Relaxed structures from a DFT study of Mn on In's site at the P core of the perfect 60° dislocation in InP (F-43m)

They can include metastable forms and reference structures, such as a clean host or a free molecule. Learned potentials proposed many of the starting structures, and made any amorphous part.

The defect in the dipole's cell (In287MnP288, net moment 4 μB), relaxed in r2SCAN:
576
Lattice="19.6787 -20.5315 -0.9592 23.5939 20.5315 0.4259 0 0 16.707" pbc="T T T"
P 23.931 -3.848 -0.064
In 19.048 -2.979 -0.07
In 26.342 -2.99 -0.058
P 11.446 -1.007 -0.061
P 16.711 -3.888 0.02
P 21.712 -7.257 0.121
P 29.091 -7.19 0.136
In 24.117 -6.408 0.089
P 31.575 -3.568 0.092
P 21.515 -17.534 0.212
In 23.972 -16.657 0.203
P 24.137 -14.09 0.223
In 26.583 -13.258 0.227
P 26.643 -10.671 0.189
In 21.778 -9.817 0.199
In 29.078 -9.804 0.215
In 16.909 -6.424 0.204
In 31.518 -6.226 0.191
In 16.808 -16.68 0.272
P 16.95 -14.127 0.339
In 19.345 -13.241 0.264
P 19.38 -10.686 0.261
In 14.627 -9.855 0.397
P 14.559 -7.331 0.412
Mn 12.089 -3.191 0.411
In 34.204 -2.892 0.41
P 12.246 -10.713 0.541
P 42.141 -0.466 0.586
In 37.472 0.437 0.618
In 9.842 -6.548 0.673
P 35 -0.415 0.697
P 7.432 -7.309 0.775
P 38.002 2.957 0.772
P 9.936 -4.052 0.854
In 5.368 -2.938 0.931
In 33.449 4.067 0.944
In 35.859 7.305 0.893
P 33.442 6.572 1.006
P 6.06 -0.446 1.134
In 1.32 0.465 1.107
P 31.091 3.184 1.071
In 31.031 10.704 1.113
In 8.59 0.38 1.17
P 9.215 2.897 1.192
In 28.665 7.362 1.179
P 28.631 9.887 1.211
In 11.791 3.626 1.296
P 11.772 6.262 1.257
P 26.316 6.426 1.305
In 14.191 7.208 1.32
P 14.209 9.824 1.256
P 21.485 9.809 1.343
In 16.645 10.67 1.325
In 23.884 10.691 1.309
P 23.953 13.248 1.348
P 16.727 13.255 1.327
In 26.348 14.152 1.301
P 16.849 2.939 1.444
In 26.448 3.881 1.357
P 19.111 6.381 1.381
In 21.516 7.246 1.369
In 19.174 14.091 1.368
P 19.404 16.655 1.436
P 26.551 16.703 1.396
In 21.863 17.545 1.44
P 14.893 -0.565 1.461
P 24.108 2.96 1.468
In 19.256 3.814 1.471
In 17.244 0.381 1.622
P 22.16 -0.465 1.719
P 29.321 -0.42 1.714
In 24.523 0.426 1.709
P 20.277 -3.853 2.037
In 15.398 -3.05 2.042
In 22.658 -2.991 1.999
In 31.422 0.859 2.025
P 27.678 -3.804 2.067
In 30.119 -2.895 2.118
P 25.374 -7.245 2.189
In 20.487 -6.403 2.203
In 27.796 -6.382 2.207
In 20.355 -16.66 2.306
P 20.523 -14.102 2.347
In 22.94 -13.232 2.312
P 22.991 -10.667 2.289
P 30.277 -10.722 2.317
In 25.413 -9.819 2.271
P 18.111 -7.278 2.294
P 32.731 -7.162 2.304
P 17.935 -17.57 2.352
In 15.807 -13.237 2.44
In 18.19 -9.824 2.355
P 13.11 -4.029 2.385
P 15.809 -10.701 2.477
In 13.37 -6.522 2.523
In 35.204 -6.39 2.453
P 35.393 -3.81 2.506
In 11.045 -9.918 2.645
In 37.912 -2.993 2.57
P 11.011 -7.416 2.724
P 38.565 -0.486 2.7
In 41.018 0.432 2.68
In 34.047 0.681 2.827
In 6.287 -6.44 2.879
In 8.779 -3.176 2.925
In 36.95 3.921 2.874
P 6.377 -3.906 3.004
P 34.557 3.163 3.01
P 37.013 6.447 2.967
In 32.257 7.371 3.11
P 2.455 -0.429 3.188
In 4.928 0.462 3.22
P 5.48 2.995 3.248
In 29.915 4.047 3.171
P 32.215 9.881 3.185
P 9.55 -0.736 3.276
In 7.989 3.798 3.277
P 8.104 6.383 3.28
P 29.866 6.554 3.253
In 10.567 7.19 3.335
In 13.005 10.744 3.33
In 27.447 10.727 3.311
P 13.137 2.837 3.395
P 15.452 6.367 3.425
In 25.113 7.279 3.397
P 17.862 9.808 3.419
P 25.069 9.829 3.39
In 20.283 10.665 3.432
P 27.483 13.264 3.377
In 22.782 14.112 3.444
In 13.574 0.252 3.453
P 27.645 3.009 3.451
In 15.553 3.779 3.501
In 22.892 3.837 3.544
P 22.734 6.392 3.46
In 17.874 7.231 3.461
P 20.365 13.231 3.454
P 23.013 16.669 3.521
In 25.436 17.589 3.496
P 20.512 2.961 3.577
P 18.531 -0.461 3.754
P 25.758 -0.473 3.832
In 20.906 0.416 3.77
In 28.075 0.498 3.764
P 23.93 -3.849 4.112
In 19.008 -2.984 4.086
In 26.34 -2.992 4.119
P 16.657 -3.884 4.167
P 21.711 -7.257 4.299
P 29.091 -7.189 4.313
In 24.116 -6.41 4.265
P 31.575 -3.568 4.269
P 21.516 -17.534 4.388
In 23.974 -16.659 4.38
P 24.137 -14.091 4.4
In 26.583 -13.257 4.405
In 19.344 -13.242 4.441
P 19.379 -10.686 4.439
P 26.643 -10.67 4.367
In 21.777 -9.817 4.376
In 29.078 -9.803 4.393
In 16.901 -6.417 4.377
In 31.518 -6.225 4.368
P 11.445 -0.671 4.413
In 16.808 -16.681 4.45
P 16.949 -14.127 4.519
In 14.625 -9.86 4.581
P 14.556 -7.335 4.602
In 12.073 -3.138 4.556
In 34.204 -2.892 4.587
P 12.243 -10.717 4.717
In 9.826 -6.621 4.826
P 42.143 -0.466 4.762
In 37.472 0.437 4.795
P 7.41 -7.334 4.949
P 34.999 -0.415 4.874
P 9.803 -4.133 4.984
P 38.001 2.957 4.95
In 5.361 -2.933 5.112
In 33.449 4.065 5.121
In 35.859 7.301 5.072
P 31.091 3.183 5.248
P 33.441 6.57 5.182
P 6.048 -0.447 5.314
In 8.579 0.39 5.321
In 1.325 0.464 5.28
In 31.016 10.683 5.289
P 9.216 2.903 5.369
P 11.774 6.257 5.433
In 28.659 7.352 5.355
P 14.209 9.826 5.433
P 28.618 9.875 5.388
In 11.797 3.611 5.459
In 26.445 3.876 5.534
P 26.31 6.421 5.482
In 14.19 7.21 5.497
In 21.52 7.25 5.546
P 21.488 9.812 5.519
In 16.646 10.672 5.502
In 23.886 10.692 5.486
P 23.953 13.249 5.525
P 16.727 13.256 5.504
In 19.175 14.092 5.545
In 26.347 14.152 5.478
P 14.929 -0.554 5.649
P 16.857 2.955 5.62
P 24.105 2.957 5.644
In 19.264 3.823 5.648
P 19.116 6.389 5.558
P 19.404 16.655 5.614
P 26.548 16.701 5.574
In 21.864 17.546 5.617
In 17.267 0.405 5.808
P 22.156 -0.465 5.894
P 29.32 -0.421 5.89
In 24.521 0.423 5.885
P 20.258 -3.852 6.197
P 27.678 -3.805 6.244
In 22.644 -2.994 6.167
In 31.421 0.859 6.203
In 15.493 -3.016 6.265
In 30.118 -2.896 6.294
In 25.412 -9.819 6.448
P 25.374 -7.245 6.366
In 20.482 -6.401 6.378
In 27.796 -6.383 6.384
P 17.935 -17.57 6.53
In 20.355 -16.66 6.482
P 20.523 -14.102 6.524
In 22.94 -13.233 6.489
P 22.991 -10.667 6.466
P 30.278 -10.723 6.494
In 18.187 -9.821 6.53
P 18.105 -7.274 6.467
P 32.731 -7.162 6.481
In 15.806 -13.237 6.62
In 35.204 -6.389 6.63
P 15.807 -10.7 6.661
In 13.362 -6.481 6.695
P 13.211 -3.963 6.668
P 35.393 -3.81 6.683
In 37.912 -2.993 6.747
In 11.051 -9.91 6.822
P 11.016 -7.404 6.898
P 38.565 -0.485 6.877
In 41.018 0.432 6.856
In 34.047 0.681 7.006
In 6.288 -6.442 7.055
In 8.781 -3.175 7.098
In 36.95 3.921 7.053
P 37.013 6.447 7.146
P 6.379 -3.907 7.18
P 34.557 3.162 7.188
In 29.916 4.049 7.348
In 32.259 7.375 7.287
P 9.533 -0.732 7.44
P 2.45 -0.429 7.367
In 4.921 0.462 7.398
P 5.479 2.993 7.425
P 29.868 6.556 7.429
P 32.22 9.886 7.36
In 7.989 3.798 7.452
P 8.104 6.383 7.457
In 10.569 7.187 7.509
In 13.005 10.745 7.507
In 27.446 10.726 7.489
In 13.558 0.258 7.608
P 13.139 2.842 7.567
P 27.645 3.01 7.628
P 15.452 6.37 7.601
P 22.736 6.395 7.638
In 17.875 7.234 7.637
In 25.114 7.28 7.574
P 17.863 9.81 7.595
P 25.069 9.83 7.568
In 20.284 10.666 7.609
P 20.365 13.231 7.631
P 27.483 13.263 7.554
In 22.783 14.112 7.622
In 15.555 3.782 7.677
In 22.895 3.84 7.721
P 23.012 16.669 7.698
In 25.435 17.588 7.674
P 20.516 2.966 7.756
P 18.545 -0.458 7.936
In 28.074 0.498 7.94
P 25.757 -0.472 8.008
In 20.916 0.423 7.95
P 23.924 -3.848 8.281
In 19.046 -2.978 8.276
In 26.336 -2.991 8.292
In 24.114 -6.409 8.441
P 16.704 -3.882 8.376
P 31.575 -3.569 8.446
P 26.643 -10.67 8.544
P 21.708 -7.256 8.473
P 29.091 -7.191 8.49
In 31.518 -6.226 8.545
P 21.516 -17.535 8.564
In 16.808 -16.679 8.629
In 23.973 -16.659 8.555
P 24.138 -14.091 8.576
In 26.584 -13.257 8.581
In 19.344 -13.24 8.618
P 19.377 -10.683 8.615
In 21.776 -9.816 8.552
In 29.079 -9.805 8.57
In 16.905 -6.419 8.558
P 11.42 -0.632 8.587
P 16.949 -14.124 8.7
In 14.622 -9.842 8.759
P 14.548 -7.313 8.775
In 12.065 -3.086 8.795
In 34.204 -2.892 8.764
P 12.244 -10.709 8.897
P 42.139 -0.467 8.938
In 9.829 -6.617 9.004
In 37.473 0.438 8.973
P 7.413 -7.332 9.125
P 35 -0.415 9.052
P 38.002 2.958 9.129
P 9.808 -4.13 9.158
In 35.859 7.307 9.25
In 5.364 -2.936 9.289
In 33.45 4.068 9.298
P 31.091 3.185 9.425
P 33.442 6.573 9.36
P 6.042 -0.449 9.492
In 8.573 0.384 9.496
In 1.318 0.465 9.457
P 9.213 2.898 9.544
In 28.661 7.354 9.532
In 31.019 10.685 9.465
In 11.795 3.606 9.632
P 11.774 6.254 9.608
P 14.209 9.826 9.61
P 28.621 9.877 9.564
In 26.447 3.878 9.711
P 19.116 6.389 9.735
P 26.313 6.422 9.659
In 14.188 7.209 9.673
In 21.52 7.25 9.724
P 21.487 9.812 9.697
In 16.646 10.672 9.678
In 23.885 10.692 9.663
P 23.953 13.248 9.702
P 16.727 13.256 9.681
In 19.174 14.092 9.722
In 26.348 14.15 9.655
P 14.925 -0.553 9.814
P 16.857 2.956 9.797
P 24.107 2.959 9.822
In 19.263 3.824 9.825
P 19.404 16.655 9.791
P 26.549 16.699 9.752
In 21.864 17.544 9.795
In 17.265 0.404 9.981
P 22.162 -0.464 10.074
P 29.321 -0.419 10.067
In 24.525 0.426 10.063
In 22.661 -2.991 10.348
P 20.28 -3.85 10.385
P 27.676 -3.804 10.418
In 15.496 -3.006 10.447
In 31.422 0.86 10.377
P 25.373 -7.244 10.541
In 30.117 -2.895 10.47
P 22.991 -10.667 10.641
In 25.412 -9.819 10.624
P 18.107 -7.274 10.648
In 20.485 -6.401 10.557
In 27.795 -6.382 10.56
P 17.937 -17.572 10.705
In 20.356 -16.661 10.658
P 20.524 -14.102 10.699
In 22.94 -13.232 10.665
P 30.278 -10.727 10.671
In 18.187 -9.82 10.708
P 32.731 -7.164 10.658
In 15.803 -13.225 10.798
P 15.802 -10.685 10.841
In 35.203 -6.391 10.808
In 13.363 -6.463 10.878
P 13.214 -3.943 10.884
P 35.392 -3.811 10.86
In 37.911 -2.994 10.924
In 11.052 -9.899 11.003
In 41.019 0.431 11.034
P 11.017 -7.393 11.079
P 38.565 -0.487 11.054
In 6.292 -6.442 11.232
In 34.048 0.684 11.182
In 36.95 3.926 11.23
In 8.79 -3.179 11.28
P 37.012 6.453 11.325
P 6.386 -3.908 11.358
P 34.557 3.166 11.366
P 2.442 -0.429 11.543
In 29.917 4.051 11.526
In 32.262 7.379 11.464
P 32.222 9.89 11.537
P 9.536 -0.734 11.612
In 4.909 0.461 11.571
P 5.476 2.991 11.601
In 7.985 3.796 11.625
P 8.104 6.381 11.633
P 29.871 6.559 11.606
P 13.139 2.839 11.742
In 10.569 7.182 11.685
P 25.07 9.83 11.745
In 13.005 10.742 11.684
In 27.448 10.727 11.666
P 27.486 13.264 11.731
In 13.57 0.256 11.785
P 27.647 3.012 11.805
P 15.451 6.37 11.777
P 22.736 6.395 11.815
In 17.874 7.233 11.814
In 25.114 7.281 11.751
P 17.862 9.81 11.772
In 20.283 10.665 11.786
P 20.365 13.231 11.808
In 22.782 14.112 11.798
P 20.515 2.967 11.933
In 15.552 3.783 11.853
In 22.894 3.84 11.899
P 23.014 16.668 11.876
In 25.438 17.586 11.853
P 18.543 -0.457 12.112
In 20.915 0.424 12.127
In 28.077 0.5 12.118
P 25.76 -0.471 12.186
P 23.932 -3.848 12.464
In 19.054 -2.974 12.455
In 26.342 -2.99 12.472
In 24.117 -6.408 12.618
P 16.714 -3.879 12.55
P 31.574 -3.568 12.622
P 21.516 -17.534 12.742
In 23.973 -16.658 12.731
P 26.643 -10.671 12.72
In 21.778 -9.817 12.728
In 29.078 -9.805 12.745
P 21.712 -7.256 12.65
P 29.09 -7.19 12.666
In 16.904 -6.417 12.738
In 31.517 -6.226 12.722
In 16.809 -16.681 12.802
P 24.137 -14.091 12.753
In 26.583 -13.259 12.757
In 19.346 -13.241 12.793
P 19.38 -10.686 12.79
P 11.423 -0.621 12.755
P 16.951 -14.127 12.869
In 14.618 -9.823 12.941
In 34.203 -2.892 12.94
P 14.54 -7.29 12.966
In 12.085 -3.069 13.031
P 12.243 -10.698 13.079
P 42.141 -0.467 13.117
In 37.472 0.437 13.149
In 9.838 -6.604 13.193
P 34.999 -0.415 13.228
P 7.421 -7.328 13.303
P 9.82 -4.114 13.349
P 38.002 2.957 13.303
In 35.86 7.317 13.428
In 5.376 -2.943 13.471
In 33.451 4.072 13.476
P 33.444 6.578 13.538
In 1.321 0.465 13.638
P 31.093 3.19 13.603
In 31.023 10.689 13.642
P 6.029 -0.45 13.664
In 8.553 0.377 13.652
P 9.203 2.889 13.717
In 28.663 7.356 13.708
P 28.624 9.879 13.742
In 11.782 3.591 13.803
P 11.772 6.243 13.786
P 26.314 6.424 13.836
In 14.185 7.203 13.85
P 14.207 9.821 13.787
In 23.885 10.692 13.84
In 26.348 14.151 13.831
In 26.448 3.879 13.888
P 19.114 6.388 13.912
In 21.518 7.249 13.901
P 21.487 9.811 13.873
In 16.644 10.668 13.856
P 23.953 13.248 13.879
P 16.726 13.253 13.859
In 19.173 14.09 13.899
P 26.557 16.699 13.929
P 14.918 -0.547 14.001
P 16.852 2.954 13.973
P 24.107 2.959 13.999
In 19.26 3.823 14.003
P 19.403 16.654 13.967
In 21.863 17.544 13.971
P 29.322 -0.418 14.244
In 17.261 0.402 14.157
In 24.524 0.426 14.24
P 22.161 -0.464 14.251
In 22.661 -2.991 14.527
P 20.28 -3.851 14.566
P 27.678 -3.803 14.597
In 15.507 -3.006 14.617
In 30.119 -2.894 14.648
In 31.422 0.864 14.554
P 25.374 -7.244 14.719
In 20.488 -6.402 14.732
In 27.796 -6.381 14.737
In 20.355 -16.66 14.836
In 22.94 -13.232 14.842
P 22.991 -10.667 14.818
P 30.277 -10.726 14.847
In 25.413 -9.819 14.801
P 18.112 -7.278 14.821
P 32.73 -7.163 14.834
P 17.936 -17.571 14.882
P 20.523 -14.102 14.876
In 18.192 -9.824 14.883
In 15.807 -13.235 14.967
P 15.81 -10.699 15.003
In 35.203 -6.39 14.984
P 35.392 -3.811 15.036
In 13.361 -6.42 15.077
P 13.226 -3.889 15.139
In 37.911 -2.994 15.1
In 11.056 -9.881 15.185
P 38.565 -0.486 15.23
In 41.018 0.431 15.211
P 11.022 -7.373 15.272
In 6.284 -6.456 15.409
In 34.047 0.682 15.358
In 36.951 3.922 15.404
P 6.387 -3.927 15.542
In 8.8 -3.218 15.495
P 34.558 3.163 15.541
P 37.014 6.448 15.497
In 32.264 7.386 15.643
P 2.451 -0.429 15.723
In 29.917 4.056 15.704
P 32.227 9.898 15.716
P 9.473 -0.746 15.784
In 4.921 0.465 15.752
P 5.477 2.995 15.78
In 7.987 3.792 15.803
P 8.103 6.378 15.81
P 29.873 6.564 15.784
In 27.446 10.722 15.843
P 13.109 2.823 15.933
In 10.566 7.184 15.857
In 25.113 7.278 15.928
P 17.859 9.802 15.949
P 25.068 9.827 15.922
In 13.004 10.743 15.86
P 27.479 13.258 15.908
In 13.543 0.256 15.975
P 27.648 3.014 15.982
In 15.543 3.76 16.034
P 15.443 6.352 15.955
P 22.734 6.393 15.991
In 17.867 7.223 15.991
In 20.28 10.661 15.963
P 20.364 13.228 15.984
In 22.781 14.11 15.975
In 25.436 17.588 16.026
P 20.513 2.964 16.109
In 22.893 3.838 16.075
P 23.013 16.667 16.051
P 18.539 -0.463 16.287
In 20.911 0.42 16.304
In 28.077 0.501 16.294
P 25.76 -0.471 16.363
